{"formula": "zirconium diphosphide", "sg": "Pnma", "xc": "r²SCAN+rVV10//rev-vdW-DF2", "remark": "not checked against measurements", "formation free energy at 200 °C with harmonic phonons, referenced to solid Zr and black phosphorus [eV per atom]": -1.099, "formation free energy at 300 °C with harmonic phonons, referenced to solid Zr and black phosphorus [eV per atom]": -1.094, "formation free energy at 400 °C with harmonic phonons, referenced to solid Zr and black phosphorus [eV per atom]": -1.089}
{"formula": "MoP", "sg": "P-6m2", "xc": "optB88-vdW//rev-vdW-DF2", "remark": "not checked against measurements", "formation free energy at 200 °C with harmonic phonons, referenced to solid Mo and black phosphorus [eV per atom]": -0.610, "formation free energy at 300 °C with harmonic phonons, referenced to solid Mo and black phosphorus [eV per atom]": -0.604, "formation free energy at 400 °C with harmonic phonons, referenced to solid Mo and black phosphorus [eV per atom]": -0.599}
{"formula": "Fe2P-type palladium silicide", "xc": "r²SCAN+rVV10//rev-vdW-DF2", "remark": "not checked against measurements; counts from a falsely ferromagnetic state of an element", "harmonic-level free energy change on formation from the elements at 200 °C [eV per atom]": -0.709, "harmonic-level free energy change on formation from the elements at 300 °C [eV per atom]": -0.713, "harmonic-level free energy change on formation from the elements at 400 °C [eV per atom]": -0.716}
{"formula": "MoOBr4", "sg": "P-1", "xc": "r²SCAN+rVV10//rev-vdW-DF2", "remark": "not checked against measurements; has imaginary modes", "Gibbs free energy of formation at 200 °C in the harmonic approximation, from solid Mo, O2 gas at 1 bar and Br2 gas at 1 bar [eV per atom]": -0.764, "Gibbs free energy of formation at 300 °C in the harmonic approximation, from solid Mo, O2 gas at 1 bar and Br2 gas at 1 bar [eV per atom]": -0.700, "Gibbs free energy of formation at 400 °C in the harmonic approximation, from solid Mo, O2 gas at 1 bar and Br2 gas at 1 bar [eV per atom]": -0.638}
{"formula": "CdCl2-type nickel(II) iodide", "xc": "r²SCAN+rVV10//rev-vdW-DF2", "remark": "not checked against measurements; open d shells are described poorly without a U", "Gibbs free energy of formation at 200 °C from solid Ni and I2 gas at 1 bar (harmonic approximation) [eV per atom]": -0.358, "Gibbs free energy of formation at 300 °C from solid Ni and I2 gas at 1 bar (harmonic approximation) [eV per atom]": -0.307, "Gibbs free energy of formation at 400 °C from solid Ni and I2 gas at 1 bar (harmonic approximation) [eV per atom]": -0.256}
{"formula": "baddeleyite (zirconium dioxide)", "xc": "rev-vdW-DF2", "remark": "not checked against measurements", "Gibbs free energy of formation at 200 °C from solid Zr and O2 gas at 1 bar (harmonic approximation) [eV per atom]": -3.298, "Gibbs free energy of formation at 300 °C from solid Zr and O2 gas at 1 bar (harmonic approximation) [eV per atom]": -3.233, "Gibbs free energy of formation at 400 °C from solid Zr and O2 gas at 1 bar (harmonic approximation) [eV per atom]": -3.170}
{"formula": "cobalt monophosphide", "sg": "Pnma", "xc": "optB88-vdW//rev-vdW-DF2", "remark": "not checked against measurements", "formation free energy at 200 °C with harmonic phonons, referenced to solid Co and black phosphorus [eV per atom]": -0.530, "formation free energy at 300 °C with harmonic phonons, referenced to solid Co and black phosphorus [eV per atom]": -0.526, "formation free energy at 400 °C with harmonic phonons, referenced to solid Co and black phosphorus [eV per atom]": -0.523}
{"formula": "PtF4", "sg": "Fdd2", "xc": "rev-vdW-DF2", "remark": "not checked against measurements; has imaginary modes", "Gibbs free energy of formation at 200 °C from solid Pt and F2 gas at 1 bar (harmonic approximation) [eV per atom]": -0.968, "Gibbs free energy of formation at 300 °C from solid Pt and F2 gas at 1 bar (harmonic approximation) [eV per atom]": -0.903, "Gibbs free energy of formation at 400 °C from solid Pt and F2 gas at 1 bar (harmonic approximation) [eV per atom]": -0.839}
{"formula": "Ni4N", "sg": "Pm-3m", "xc": "r²SCAN+rVV10//rev-vdW-DF2", "remark": "not checked against measurements", "Gibbs free energy of formation at 200 °C from solid Ni and N2 gas at 1 bar (harmonic approximation) [eV per atom]": 0.102, "Gibbs free energy of formation at 300 °C from solid Ni and N2 gas at 1 bar (harmonic approximation) [eV per atom]": 0.112, "Gibbs free energy of formation at 400 °C from solid Ni and N2 gas at 1 bar (harmonic approximation) [eV per atom]": 0.121}
{"formula": "divanadium hydride", "sg": "C2/m", "xc": "RPBE//rev-vdW-DF2", "remark": "not checked against measurements", "Gibbs free energy of formation at 200 °C from solid V and H2 gas at 1 bar (harmonic approximation) [eV per atom]": 0.011, "Gibbs free energy of formation at 300 °C from solid V and H2 gas at 1 bar (harmonic approximation) [eV per atom]": 0.034, "Gibbs free energy of formation at 400 °C from solid V and H2 gas at 1 bar (harmonic approximation) [eV per atom]": 0.056}
{"formula": "Sc3P", "sg": "Pnma", "xc": "r²SCAN+rVV10//rev-vdW-DF2", "remark": "not checked against measurements; counts from a magnetic state of an element, which rev-vdW-DF2 finds nonmagnetic", "formation free energy at 200 °C with harmonic phonons, referenced to solid Sc and black phosphorus [eV per atom]": -0.905, "formation free energy at 300 °C with harmonic phonons, referenced to solid Sc and black phosphorus [eV per atom]": -0.902, "formation free energy at 400 °C with harmonic phonons, referenced to solid Sc and black phosphorus [eV per atom]": -0.900}
{"formula": "NiAs-type vanadium phosphide", "xc": "rev-vdW-DF2", "remark": "not checked against measurements", "formation free energy at 200 °C with harmonic phonons, referenced to solid V and black phosphorus [eV per atom]": -0.811, "formation free energy at 300 °C with harmonic phonons, referenced to solid V and black phosphorus [eV per atom]": -0.802, "formation free energy at 400 °C with harmonic phonons, referenced to solid V and black phosphorus [eV per atom]": -0.794}
{"formula": "Magnéli phase Ti6O11", "sg": "P-1", "xc": "rev-vdW-DF2", "remark": "not checked against measurements; has imaginary modes; its phonons are doubtful; open d shells are described poorly without a U", "Gibbs free energy of formation at 200 °C from solid Ti and O2 gas at 1 bar (harmonic approximation) [eV per atom]": -2.883, "Gibbs free energy of formation at 300 °C from solid Ti and O2 gas at 1 bar (harmonic approximation) [eV per atom]": -2.824, "Gibbs free energy of formation at 400 °C from solid Ti and O2 gas at 1 bar (harmonic approximation) [eV per atom]": -2.765}
{"formula": "MoO2I2", "sg": "C2/c", "xc": "optB88-vdW//rev-vdW-DF2", "remark": "not checked against measurements; has imaginary modes; its phonons are doubtful", "Gibbs free energy of formation at 200 °C in the harmonic approximation, from solid Mo, O2 gas at 1 bar and I2 gas at 1 bar [eV per atom]": -1.115, "Gibbs free energy of formation at 300 °C in the harmonic approximation, from solid Mo, O2 gas at 1 bar and I2 gas at 1 bar [eV per atom]": -1.049, "Gibbs free energy of formation at 400 °C in the harmonic approximation, from solid Mo, O2 gas at 1 bar and I2 gas at 1 bar [eV per atom]": -0.983}
{"formula": "Ru5Si3", "sg": "Pbam", "xc": "optB88-vdW//rev-vdW-DF2", "remark": "not checked against measurements", "harmonic-level free energy change on formation from the elements at 200 °C [eV per atom]": -0.354, "harmonic-level free energy change on formation from the elements at 300 °C [eV per atom]": -0.357, "harmonic-level free energy change on formation from the elements at 400 °C [eV per atom]": -0.360}
{"formula": "Nb3Cl7", "sg": "Cmce", "xc": "RPBE//rev-vdW-DF2", "remark": "not checked against measurements", "Gibbs free energy of formation at 200 °C from solid Nb and Cl2 gas at 1 bar (harmonic approximation) [eV per atom]": -0.888, "Gibbs free energy of formation at 300 °C from solid Nb and Cl2 gas at 1 bar (harmonic approximation) [eV per atom]": -0.828, "Gibbs free energy of formation at 400 °C from solid Nb and Cl2 gas at 1 bar (harmonic approximation) [eV per atom]": -0.769}
{"formula": "W3O8", "sg": "Pbam", "xc": "r²SCAN+rVV10//rev-vdW-DF2", "remark": "not checked against measurements", "Gibbs free energy of formation at 200 °C from solid W and O2 gas at 1 bar (harmonic approximation) [eV per atom]": -1.954, "Gibbs free energy of formation at 300 °C from solid W and O2 gas at 1 bar (harmonic approximation) [eV per atom]": -1.888, "Gibbs free energy of formation at 400 °C from solid W and O2 gas at 1 bar (harmonic approximation) [eV per atom]": -1.823}
{"formula": "palladium triphosphide", "sg": "Im-3", "xc": "rev-vdW-DF2", "remark": "not checked against measurements; counts from a falsely ferromagnetic state of an element", "formation free energy at 200 °C with harmonic phonons, referenced to solid Pd and black phosphorus [eV per atom]": -0.266, "formation free energy at 300 °C with harmonic phonons, referenced to solid Pd and black phosphorus [eV per atom]": -0.264, "formation free energy at 400 °C with harmonic phonons, referenced to solid Pd and black phosphorus [eV per atom]": -0.261}
{"formula": "tantalum pentafluoride", "sg": "C2/m", "xc": "r²SCAN+rVV10//rev-vdW-DF2", "remark": "not checked against measurements; has imaginary modes", "Gibbs free energy of formation at 200 °C from solid Ta and F2 gas at 1 bar (harmonic approximation) [eV per atom]": -3.158, "Gibbs free energy of formation at 300 °C from solid Ta and F2 gas at 1 bar (harmonic approximation) [eV per atom]": -3.094, "Gibbs free energy of formation at 400 °C from solid Ta and F2 gas at 1 bar (harmonic approximation) [eV per atom]": -3.032}
{"formula": "ruthenium(IV) oxide", "sg": "P4_2/mnm", "xc": "rev-vdW-DF2", "remark": "not checked against measurements; open d shells are described poorly without a U", "Gibbs free energy of formation at 200 °C from solid Ru and O2 gas at 1 bar (harmonic approximation) [eV per atom]": -0.854, "Gibbs free energy of formation at 300 °C from solid Ru and O2 gas at 1 bar (harmonic approximation) [eV per atom]": -0.790, "Gibbs free energy of formation at 400 °C from solid Ru and O2 gas at 1 bar (harmonic approximation) [eV per atom]": -0.728}
{"formula": "IrP2", "sg": "P21/c", "xc": "rev-vdW-DF2", "remark": "not checked against measurements", "formation free energy at 200 °C with harmonic phonons, referenced to solid Ir and black phosphorus [eV per atom]": -0.700, "formation free energy at 300 °C with harmonic phonons, referenced to solid Ir and black phosphorus [eV per atom]": -0.693, "formation free energy at 400 °C with harmonic phonons, referenced to solid Ir and black phosphorus [eV per atom]": -0.685}
{"formula": "VBr2", "sg": "C2/m", "xc": "optB88-vdW//rev-vdW-DF2", "remark": "not checked against measurements; open d shells are described poorly without a U", "Gibbs free energy of formation at 200 °C from solid V and Br2 gas at 1 bar (harmonic approximation) [eV per atom]": -0.884, "Gibbs free energy of formation at 300 °C from solid V and Br2 gas at 1 bar (harmonic approximation) [eV per atom]": -0.829, "Gibbs free energy of formation at 400 °C from solid V and Br2 gas at 1 bar (harmonic approximation) [eV per atom]": -0.775}
{"formula": "vanadium pentachloride", "sg": "P-1", "xc": "rev-vdW-DF2", "remark": "not checked against measurements; has imaginary modes", "Gibbs free energy of formation at 200 °C from solid V and Cl2 gas at 1 bar (harmonic approximation) [eV per atom]": -0.843, "Gibbs free energy of formation at 300 °C from solid V and Cl2 gas at 1 bar (harmonic approximation) [eV per atom]": -0.780, "Gibbs free energy of formation at 400 °C from solid V and Cl2 gas at 1 bar (harmonic approximation) [eV per atom]": -0.717}
{"formula": "Sc4C3", "sg": "I-43d", "xc": "RPBE//rev-vdW-DF2", "remark": "not checked against measurements", "harmonic-level free energy change on formation from the elements at 200 °C [eV per atom]": -0.482, "harmonic-level free energy change on formation from the elements at 300 °C [eV per atom]": -0.481, "harmonic-level free energy change on formation from the elements at 400 °C [eV per atom]": -0.479}